{"formula": "Ga4ZrSc", "sg": "Immm, no. 71", "xc": "r2SCAN", "colour CIELAB (L*)": 76, "colour CIELAB (a*)": 1, "colour CIELAB (b*)": -2, "colour CIELAB (C*)": 2}
{"formula": "ZrTiI6", "sg": "C2/m", "xc": "r²SCAN+U+rVV10", "mean electron mass [m_e]": 1.30}